Computed values

## Ga3AlP4 (P-43m), Hf on Ga's site, an ordered alloy
DD-RSH-CAM results
remark: this method missed its lab check on levels
zero phonon line (hole capture at charge 0): 1.70 eV
relaxation energy (hole capture at charge 0): 0.09 eV
emission peak if radiative (hole capture at charge 0): 1.61 eV
emission width at 300 K (hole capture at charge 0): 0.16 eV

## interstitial C near the SiO$_2$/4H-SiC interfaces on both polar faces (model 3), a-SiO$_2$ on 4H-SiC(000$\bar{1}$) (carbon face), 0.6 Å from interface 2 into the amorphous layer, 1 C + 1 O neighbours for q = +2, 1 C + 1 H + 1 O + 1 Si neighbours for q = -2
hybrid DFT (HSE06) results
remark: one site in one model; a metastable level; includes a wider rearrangement of the stack; this method missed its lab check
transition level above valence band of 4H-SiC (+2/+1): 0.97 eV
transition level below conduction band of 4H-SiC (+2/+1): 2.16 eV
transition level above valence band of amorphous SiO2 (+2/+1): 3.59 eV
transition level below conduction band of amorphous SiO2 (+2/+1): 3.88 eV
transition level above valence band of 4H-SiC (+1/0): 0.32 eV
transition level below conduction band of 4H-SiC (+1/0): 2.82 eV

## NbAl3 (I4/mmm), D022 structure, in uniaxial strain normal to (100), lateral lattice held
DFT (r2SCAN) results
remark: not checked against measurements; in r2SCAN an instability sets in before the peak
ideal strength in uniaxial strain (first peak of the true stress): 32.1 GPa
engineering tensile strain at the peak stress: 24 %
ratio of the ideal strength to the longitudinal modulus: 0.121

## amorphous multicomponent oxide with In, Ga and Zn cations in a mole ratio of 3:2:1, Zn atom (neighbours O at 1.93, 1.99, 2.01 and 2.06 Å; nearest metal Ga at 2.86 Å), quenched, defect-free, sample ID 4
HSE06 ΔSCF on r2SCAN geometries results
remark: not checked against measurements; a learned potential made the glass
core-level Zn 2p binding-energy shift (relative to its element's mean in the defect-free film): 0.15 eV

## clean niobium (110) surface, ordered monolayer of the thiol C4H10S (R-SH → RS* + ½ H2, R = butyl), coverage 4.34 molecules nm⁻², 1 per surface cell
optB88-vdW on rev-vdW-DF2 geometries results
remark: not checked against measurements; noisy by about 0.05 eV
work function of the uncoated surface: 4.71 eV

## conversion of gaseous MoO$_2$Cl$_2$ + Si$_2$Cl$_6$ + 6 H$_2$ into solid MoSi$_2$ and gaseous 8 HCl + 2 H$_2$O
CCSD(T) with measured sublimation enthalpies and rev-vdW-DF2's formation energy of the solid results
reaction enthalpy at 298 K: 1.92 eV

## amorphous multicomponent oxide with In, Ga and Zn cations in a mole ratio of 2:1:2, O atom (bonded to 1 In, 1 Ga and 1 Zn; 3.83 Å from the defect) at an O vacancy holding one H (charge +1; as H on metal; the missing O was bonded to 1 In and 3 Zn; nearest metals Zn at 1.9 Å, Zn at 2.3 Å, Zn at 2.5 Å, In at 2.8 Å and Zn at 3.8 Å)
DFT (r2SCAN) results
remark: not checked against measurements; a learned potential made the glass; without the cell's charged background, about 0.2 eV higher per unit of positive charge; with the core hole its sign may differ
initial-state O 1s binding-energy shift (relative to its element's mean in the defect-free film): -0.57 eV
initial-state O 1s binding-energy shift (relative to the same atom without the defect): -0.03 eV

## corundum (Al$_2$O$_3$), Zn$_\text{Al}$–Ca$_\text{Al}$ center, charge -1, spin 1/2, about C1 symmetry, nucleus: Al with 6 O at 1.82 to 1.97 Å, 1.97 Å from the atom with the most spin
r2SCAN on HSE06 geometries results
quadrupole coupling eQVzz/h of ²⁷Al: 3.52 MHz
net spin on the atom (in its Voronoi cell): -0.007 electrons

## N$_2$/In$_{0.5}$Ga$_{0.5}$As(110) adsorption system with a bare substrate, coverage 0.69 × 10¹⁴ cm⁻², molecular state
r2SCAN+rVV10 results
remark: the alloy is an ordered stand-in
shortest nonbonded distance from adsorbate N to surface In: 2.86 Å
largest change in N-N bond length on adsorption: 0.000 Å

## w-ZnO with 2.08% Zr and 2.08% compensating vacancies on the cation sublattice, unstressed, disorder represented by a single Zn$_{46}$ZrO$_{48}$ quasirandom cell
DFT-PBEsol results
remark: the same calculation in r2SCAN+rVV10 missed its lab check
optical permittivity perpendicular to c: 5.15
optical permittivity along c: 5.19

## InGaZnO4 (P2/m), Sn on Ga's site next to W on In's site, with its cations ordered, on the In site with 6 O neighbours at a mean 2.19 Å, net spin 1 μB at charge +3 and 2 μB at charge +2
hybrid DFT (HSE06) results
remark: the same atoms are lower as another defect; the pair isn't bound at some charges
transition level above valence band (+3/+2): 2.35 eV
transition level below conduction band (+3/+2): 0.67 eV

## N vacancy near the interface of Si$_3$N$_4$ deposited on the polar faces of Al$_{0.25}$Ga$_{0.75}$N, 1.2 Å deep in a-Si$_3$N$_4$ beyond interface no. 1 (metal-polar Al$_{0.25}$Ga$_{0.75}$N(0001))
HISS results
remark: one site in one model; the same calculation in HSE06 missed its lab check
transition level above valence band of Al0.25Ga0.75N (+3/+1): 1.45 eV
transition level above valence band of Al0.25Ga0.75N (+1/0): 3.39 eV
transition level above valence band of Al0.25Ga0.75N (0/-1): 3.63 eV